{"compound": "ZnGa2SiAs3P", "space_group": "Cm", "method": "HISS", "highest phonon frequency at q = 0 for the cell used in the calculation [cm^-1]": 471.9, "ZnGa2SiAs4–ZnGa2SiP4 mixing energy (I-42m endmembers as reference) [meV/atom]": 4.107}
{"compound": "Cd3Hg3Se2Te4", "space_group": "C222", "method": "r2SCAN", "V/N [Å3/atom]": 33}
{"compound": "Hf2Ti2CN2", "space_group": "Imm2", "method": "PBEsol", "DOS near E_F (about ±0.2 eV) [states/eV per atom]": 0.559, "shear modulus (VRH average) [GPa]": 132.7, "E_VRH [GPa]": 333.4, "VRH Poisson's ratio": 0.256, "longitudinal acoustic velocity (polycrystalline average) [km s⁻¹]": 6.486, "v_t (polycrystal) [km s⁻¹]": 3.713}
{"compound": "LiMoOsAl", "space_group": "F-43m", "method": "WC", "remark": "without LO-TO splitting", "highest-frequency Γ mode without LO–TO splitting [cm^-1]": 477}
{"compound": "Ba2Sc2O5", "space_group": "P4/mmm", "system": "at a pressure of 3 GPa", "method": "LDA", "lowest q = 0 optical phonon frequency ν_opt (minus sign if imaginary) [cm^-1]": 87.62}
{"compound": "CaCdC2N4", "space_group": "R-3m", "system": "(1+1) SL", "method": "PBEsol", "K_0 [GPa]": 85}
{"compound": "ordered Cd0.5Hg0.25Zn0.25Se", "space_group": "Cm", "system": "ε_biax = +0.8% in the (001) plane", "method": "PBEsol", "lowest q = 0 optical phonon frequency ν_opt (minus sign if imaginary) [cm^-1]": 25.29}
{"compound": "ordered BeCd0.25Zn0.75Te2", "space_group": "P3m1", "method": "PBEsol", "lowest q = 0 optical phonon frequency ν_opt (minus sign if imaginary) [cm^-1]": 21.89, "average high-frequency dielectric constant": 8.110, "direction-averaged lattice contribution to the thermal conductivity at room temperature [W/m-K]": 8.925, "phonon thermal conductivity perpendicular to the c-axis at room temperature [W/m-K]": 10.68, "lattice contribution to the c-axis thermal conductivity at room temperature [W/m-K]": 5.412, "orientation-averaged phonon thermal conductivity at room temperature for isotopically pure material [W/m-K]": 9.527}
{"compound": "V2CGe", "space_group": "P6_3/mmc", "method": "SCAN", "calculated energy gap [eV]": 0.0, "expt.": "band gap = 0 eV (MAX phase, a metal, no gap)"}
{"compound": "sulvanite Cu3NbTe4", "space_group": "P-43m", "method": "r2SCAN", "remark": "without LO-TO splitting", "highest-frequency Γ mode without LO–TO splitting [cm^-1]": 262}
{"compound": "Cd5Se3Te2", "space_group": "Immm", "method": "SCAN+rVV10", "formation enthalpy [eV per atom]": -0.5}
{"compound": "Ti3TaAl2N2", "space_group": "P3m1", "method": "PBEsol", "K_0 [GPa]": 179}
{"compound": "La2NiC2", "space_group": "I4/mmm", "method": "r2SCAN", "remark": "without LO-TO splitting", "highest-frequency Γ mode without LO–TO splitting [cm^-1]": 665}
{"compound": "RhIn6", "space_group": "P4/mmm", "method": "r2SCAN", "calculated energy gap [eV]": 0.0}
{"compound": "Hf5Pd3", "space_group": "P4/mmm", "method": "PBEsol", "calculated energy gap [eV]": 0.0}
{"compound": "MoC", "space_group": "Cmcm", "method": "HSE06", "V/N [Å3/atom]": 11}
{"compound": "TiNbB2", "space_group": "Pm", "method": "rev-vdW-DF2", "DOS near E_F (about ±0.4 eV) [states/eV per atom]": 0.409}
{"compound": "In2Ga2N3As", "space_group": "Pm", "method": "r2SCAN+SOC", "formation enthalpy [eV per atom]": -0.1}
{"compound": "Na2AuCoO4", "space_group": "Cm", "system": "+1.5% biaxial strain in the (100) plane", "method": "r2SCAN", "V/N [Å3/atom]": 14}
{"compound": "RbSiH2", "space_group": "C2", "method": "HSE06", "calculated energy gap [eV]": 2.9}
{"compound": "Bi2ScAlO6", "space_group": "R3", "system": "ε_biax = -0.75% in the (0001) plane", "method": "PBEsol", "total (electronic + ionic) dielectric constant": 45}
{"compound": "NaMgAs", "space_group": "P4/nmm", "method": "r2SCAN+rVV10", "formation enthalpy [eV per atom]": -0.8}
{"compound": "A15 V3Sn", "space_group": "Pm-3n", "system": "ε_biax = -0.5% in the (001) plane", "method": "r2SCAN", "remark": "without LO-TO splitting", "highest-frequency Γ mode without LO–TO splitting [cm^-1]": 267}
{"compound": "BaAgIn2Ge", "space_group": "Imm2", "method": "HSE12s", "V/N [Å3/atom]": 26}